formula; space group; method; imaginary part of the interband dielectric function averaged over 800–2500 nm; ⟨σ_abs⟩/V over the 700–1350 nm band for a small sphere in H₂O [μm² per μm³]; ⟨σ_abs⟩/V over the 400–700 nm band for a small sphere in H₂O [μm² per μm³]
Heusler GaMnCo2; Fm-3m; DFT (r2SCAN); 26.6; 5.857; 8.1
Ti3Hf2C4; C2/m; DFT (r2SCAN); 18.3; 6.14; 12.7
NdScSb; I4/mmm; DFT (r2SCAN); 19.6; 7.4; 15.9
Ti3SiN2; P63/mmc; DFT (r2SCAN); 57.5; 2.72; 19.3
Co4FePr; P-6m2; DFT (r2SCAN); 54.2; 4.3; 14.5
Lu2CoAl3; P63/mmc; DFT (r2SCAN); 39.4; 5.0; 14.0
Zr4GeSb7; Pm; DFT (r2SCAN); 22.5; 3.5; 8.0
InCu7; Fm-3m; DFT (r2SCAN); 21.9; 1.1; 28.3
Bi4Zn2Sr3; C2/m; DFT (r2SCAN); 4.4; 2.58; 8.7
Fe2USi2; I4/mmm; DFT (r2SCAN); 32.2; 5.9; 16.9
Al2AgY; Cmcm; DFT (r2SCAN); 27.6; 4.7; 13.0
Ta6SiC3; P21/m; DFT (r2SCAN); 44.7; 4.7; 13.3
Ni3Pr4C5; C2/m; DFT (r2SCAN); 28.3; 6.4; 20.8
IrMg4Ca; Cmcm; DFT (r2SCAN); 50.6; 3.5; 23.2
Hf6O; R-3; DFT (r2SCAN); 37.2; 4.3; 12.5
ordered LaTe0.75S0.25; R-3m; DFT (r2SCAN); 20.5; 21.4; 20.4